Calculated properties

Task: estimate the HSE result for paraelectric barium aluminum oxide (-1.5% axial strain in the [11̄00] direction).
Answer: theoretical band gap Eg 5.64 eV
In the lab, unstrained BaAl2O4 (P63) shows a band gap of 5.8 eV (approximate).

Task: estimate the PET-OMAD-S (machine-learned potential) result for Sr₂CaSbBr₂Cl (P4/mmm, no. 123).
Answer: V/N 34.1 Å^3/atom

Task: estimate the HSE06+D3(BJ) result for 1T-VS2 (P-3m1) (+1.2% uniaxial strain along [11-20]).
Answer: magnetic moment per atom 0.33 μB/atom

Q: What does HSE give for AuZn₂Ga (R3m, no. 160)?
A: The theoretical band gap Eg is 0.00 eV.